Computed values

Formula	Space group	Case	Method	Change in the relaxation volume on pairing [Å³]	Largest displacement of a host atom [Å]	Bader charge of Rh [e]	Shortest Rh-Cu distance [Å]	Displacement of Rh off the lattice site [Å]	Bader charge of N [e]
Cu	Fm-3m	Rh-N pair (Rh on Cu's site and interstitial N), 108-site supercell, 1.93 Å apart, sharing 4 host neighbours, N beside 5 Cu	r²SCAN	0.3	0.16	-0.14	2.52	0.11	-1.12